Simulation summary

compound	case	theory	remark	result
tetragonal (P42/nmc) HfO2 with Gd on 3.12% of the cation sites and F on 1.56% of the anion sites	stress-free, one quasi-random Hf31GdO63F cell	PBEsol	the same calculation in r2SCAN+rVV10 missed its lab check; the cell is held, and may deform if free; functionals disagree widely	one third of the trace of the static dielectric tensor at fixed strain 106.8; smallest principal value of ε_r^S (static) 18.9; second-largest principal static permittivity at constant strain 129.3; maximum principal static dielectric constant, strain-clamped 172.0
Ni(PF3)4/SiCl4/H2 thermal ALD process for Ni2Si on Ni-terminated δ-Ni2Si(100) (indexed with b < a < c)	doses: 10 Pa for 2 s then 100 Pa for 10 s then 100 Pa for 10 s, with 5 s purges	a mean-field microkinetic model on optB88-vdW//rev-vdW-DF2 (worse than guessing on published processes)	this model missed its lab check; growth from the precursor alone may be false; unlimited, CVD-like growth from an endless supply of gas, off the film's composition, with solid Ni12P5 favoured; not yet steady	net per-cycle Ni growth at 100 °C 0.47 atoms/nm²; net per-cycle Si growth at 100 °C 0.00 atoms/nm²
the aqueous cleavage of the Sn-N bond of Sn(OH)3-NHSn(OH)3 (a cluster model of the oxidised surface of a nitride of Sn) by water	3 further explicit waters, in pure water, hydrolysis	PBE0-D3(BJ)/SMD//B3LYP-D4	this method missed its lab check; the metal has fewer neighbors than in many solids, so may react far more easily than its film; the metal may hold too few waters; ωB97M-V's barriers on metals are below measured ones; forms with a further bridge, which can be much lower, were left out	Gibbs energy of activation at 25 °C taken as the largest increase from the reactants or any preceding minimum 51.5 kJ mol⁻¹; log10 of the per-bond transition state theory rate in s⁻¹ at 25 °C in pure H2O 3.8
amorphous oxide of Ga and Zn in the atomic ratio 2:1	13 non-hydroxyl O atoms (those within 4 Å of the defect) at interstitial H (charge -1; as a hydroxyl; nearest metals Zn at 2.6 Å, Zn at 2.6 Å, Zn at 2.6 Å, Zn at 2.7 Å and Zn at 2.7 Å)	r2SCAN	not checked against measurements; a learned potential made the glass; metals trap two of the electrons, and in HSE06 such forms are almost never as stable as charge +1; includes a lasting rearrangement of the glass; without the cell's charged background, about 0.2 eV higher per unit of positive charge	initial-state contribution to the mean oxygen 1s binding-energy shift from the same atoms in the absence of the defect -0.04 eV